Simulation summary

r2SCAN+SOC run on CsPo [Fm-3m] (remark: doubtful: it includes the strain energy of another functional's geometry) finished: energy relative to the Pbam structure = 295.0 meV/atom